First-principles data

KZr3C2O2 (space group P3m1, No. 156) (wavelength: 633, thickness: 10) was studied in PBEsol, for the best-conducting or the mean polarisation, where its lowest plasmon energy for the electric field along the most conductive direction or averaged over directions equals 1.27 eV and its photon energy at which the imaginary part of the interband dielectric function reaches 1 (highest-conductivity polarization or polarization average) equals 1.36 eV.